Computed values

## wurtzite AlN co-doped with Ga (4.17% of cation sites) and Gd (4.17% of cation sites), cell relaxed to zero stress, single Al44Ga2Gd2N48 SQS, all units switched together via the layered hexagonal phase
DFT (PBEsol) results
remark: the same calculation in r2SCAN+rVV10 missed its lab check; real films switch at far lower fields
intrinsic coercive field from the path's steepest slope (forward): 27.9 MV/cm
intrinsic coercive field from the path's steepest slope (backward): 28.5 MV/cm

## β-Ga2O3 [C2/m], Ca on Ga's site next to a vacancy of O, charge 0, spin 1/2, on the O site with 3 Ga at a mean 1.91 Å and the Ga site with 6 O at a mean 2.00 Å, about C1 symmetry, nucleus: O with 3 Ga at 1.85 to 1.97 Å, 1.85 Å from the atom with the most spin
HSE06 hybrid DFT results
remark: this charge is never the stable one
principal ¹⁷O hyperfine value (smallest in size): -48.4 MHz
principal ¹⁷O hyperfine value (middle in size): -49.0 MHz
principal ¹⁷O hyperfine value (largest in size): -82.2 MHz
core-polarization part of the isotropic ¹⁷O hyperfine coupling: 8.19 MHz

## gas-phase ion-pair formation e⁻ + MnCp(CO)2(CNMe) → MnCp(CO)2⁺ + CNMe⁻ (as loosely held pieces) + e⁻, CNMe: methyl isocyanide
r2SCAN-D4//ωB97X-D3(BJ) results
remark: not checked against measurements; the double hybrid and the other functionals disagree; a ground state's spin is unsure
thermochemical threshold energy at 0 K: 9.57 eV

## the reaction MoH2Cp2* → MoH2(cyclo[CCHCHCHCH])(Cp)* + H* on Mo(321) precovered with 6.6 CO per nm², 1.67 nm² cell
optB88-vdW//rev-vdW-DF2 results
remark: the same calculation in rev-vdW-DF2 missed its lab check on clean surfaces' barriers; an adsorbate's ring lies on the surface, and has nearly left its metal; the barrier may be too low, as DFT didn't follow the whole path; DFT didn't follow the whole path
activation barrier from the adsorbed reactant: 0.72 eV